GePbSi2C3Sn (space group Pm) by r²SCAN+rVV10 (remark: doubtful: it includes the strain energy of another functional's geometry) → mixing energy relative to GeSi3C3Sn and GePb3C3Sn in the Pmm2 structure 75.83 meV atom⁻¹